Simulation summary

crystal; symmetry; case; functional; electron effective mass [electron masses]
orthorhombic CdCaS2O8; Amm2; under uniaxial strain of +1.2% in the [100] direction; LDA; 0.53